First-principles data

PBEsol run on Ba2HfMoO6 (Fm-3m), neutral Mo_Hf, cell size N_atoms = 40 finished: density of states within about 0.4 eV of the Fermi energy = 0.331 states/eV per atom, near-E_F spin polarization = 13.04 %, total spin moment m_s of the cell = 0.529 μB, largest local magnetic moment (spin contribution) = 0.454 μB
r2SCAN+SOC run on Hf2Ta5NbC6 (R3m), distant dopant pair finished: density of states within about 0.4 eV of the Fermi energy = 0.372 states/eV per atom
HSE06 run on Ta4IrRuAl6 (P-3m1) finished: density of states within about 0.4 eV of the Fermi energy = 0.424 states/eV per atom
HSE06 run on Ti3WAl2C2 (P3m1), neutral Al_C (next to 6 Ti), cell size N_atoms = 32 finished: density of states within about 0.4 eV of the Fermi energy = 0.332 states/eV per atom
HSEsol run on Zr5Ti3N8 (Cmm2), neutral V_Zr (site 4 of 4), cell size N_atoms = 32 finished: density of states within about 0.4 eV of the Fermi energy = 0.271 states/eV per atom
HSE06 run on Ti2RuAl3 (P6_3/mmc), neutral H_i, cell size N_atoms = 36 finished: density of states within about 0.4 eV of the Fermi energy = 0.565 states/eV per atom
OFR2 run on V3FeGaSe8 (R3m), neutral Fe_V, cell size N_atoms = 26 (remark: doubtful: the cells may differ in a second way, such as a distortion that only some of them made, so their differences needn't come from the stated change) finished: density of states within about 0.4 eV of the Fermi energy = 0.439 states/eV per atom, near-E_F spin polarization = 38.41 %, total spin moment m_s of the cell = 12.97 μB, largest local magnetic moment (spin contribution) = 2.385 μB
r2SCAN run on Ca2Ni4InSi3 (P-4m2), neutral Si vacancy (4-fold site), 30-atom cell finished: density of states within about 0.4 eV of the Fermi energy = 0.556 states/eV per atom
r2SCAN+SOC run on Ti3InS6 (P-3m1), P_S (site 1 of 3), 1 in every 18 substituted finished: density of states within about 0.4 eV of the Fermi energy = 0.318 states/eV per atom
vdW-DF2 run on Zr5Ga2Sb (Fmmm) finished: density of states within about 0.4 eV of the Fermi energy = 1.157 states/eV per atom
MVS run on Ti4Si2CN (P-3m1), neutral V_Ti (next to 3 N), cell size N_atoms = 32 finished: density of states within about 0.4 eV of the Fermi energy = 0.377 states/eV per atom
SCAN+rVV10 run on Nb2Te3 (C2/m) finished: density of states within about 0.4 eV of the Fermi energy = 0.533 states/eV per atom
PBEsol run on Ru3CoNi2Al6 (I4/mmm), neutral V_Ni, cell size N_atoms = 24 finished: density of states within about 0.4 eV of the Fermi energy = 0.305 states/eV per atom
PBEsol run on Hf2ZrNbN4 (P4/mmm) finished: density of states within about 0.4 eV of the Fermi energy = 0.377 states/eV per atom
HSE06 run on V3Al (Pm-3n), Re_Al, 1 in every 8 substituted finished: density of states within about 0.4 eV of the Fermi energy = 0.998 states/eV per atom
PBEsol run on Ta2W4Mo (R-3m), Mn_W (next to 3 Mo, 4 Ta and 7 W), 1 in every 16 substituted finished: density of states within about 0.4 eV of the Fermi energy = 0.433 states/eV per atom
HSE06 run on TiTa3Nb2C3 (P3m1), Mo_Ta (site 1 of 3), 1 in every 12 substituted finished: density of states within about 0.4 eV of the Fermi energy = 0.322 states/eV per atom
vdW-DF-cx run on LaPtAs (P6_3/mmc), Pb_As, 1 in every 12 substituted finished: density of states within about 0.4 eV of the Fermi energy = 0.323 states/eV per atom
HISS run on MgRhPdGa (F-43m), neutral V_Rh, cell size N_atoms = 32 finished: density of states within about 0.4 eV of the Fermi energy = 0.283 states/eV per atom
r2SCAN run on HfMoN2 (P-6m2) finished: density of states within about 0.4 eV of the Fermi energy = 0.421 states/eV per atom
r2SCAN run on A15 Ta3Sn, W_Ta, 1 in every 24 substituted finished: density of states within about 0.4 eV of the Fermi energy = 0.894 states/eV per atom
r2SCAN run on WMoRu5Co (Amm2), neutral V_Ru (site 1 of 3), cell size N_atoms = 32 finished: density of states within about 0.4 eV of the Fermi energy = 0.915 states/eV per atom
LDA run on FeCoMn4 (P21/m) (remark: doubtful) finished: density of states within about 0.4 eV of the Fermi energy = 1.504 states/eV per atom, near-E_F spin polarization = 4.08 %, largest local magnetic moment (spin contribution) = 0.795 μB
PBEsol run on Sr2LaFe3O9 (P-3m1), neutral Fe vacancy (site 2 of 2), 45-atom cell finished: density of states within about 0.4 eV of the Fermi energy = 0.256 states/eV per atom, near-E_F spin polarization = -48.49 %, total spin moment m_s of the cell = 25.54 μB, largest local magnetic moment (spin contribution) = 2.924 μB
HSE06 run on Ba3LaTi4O12 (P4/mmm), Hf_Ba (site 2 of 3), 1 in every 6 substituted finished: density of states within about 0.4 eV of the Fermi energy = 0.271 states/eV per atom
optB88-vdW run on hR24-WB3, P_B, 1 in every 24 substituted finished: density of states within about 0.4 eV of the Fermi energy = 0.173 states/eV per atom
r2SCAN+D3(BJ) run on Ta3ReS6Se2 (Cm), Sb_Se, 1 in every 4 substituted finished: density of states within about 0.4 eV of the Fermi energy = 0.294 states/eV per atom
r2SCAN+SOC run on BaRh2GaAs (I4mm), Sn_Ga, 1 in every 5 substituted finished: density of states within about 0.4 eV of the Fermi energy = 0.357 states/eV per atom
HSE06 run on Nb2MoRu (Fm-3m) finished: density of states within about 0.4 eV of the Fermi energy = 0.292 states/eV per atom
r2SCAN-L run on Au12Ge (Im-3) finished: density of states within about 0.4 eV of the Fermi energy = 0.333 states/eV per atom
HSE06 run on Y4CSeS2 (P2/m), P_Se, 16.7% P doping finished: density of states within about 0.4 eV of the Fermi energy = 0.235 states/eV per atom
PBEsol run on PdNi4AlP (P4/mmm), Co_Pd, 1 in every 4 substituted (remark: doubtful: the average over energy may be far from the value at the Fermi level itself, and can even change the other way) finished: density of states within about 0.4 eV of the Fermi energy = 0.453 states/eV per atom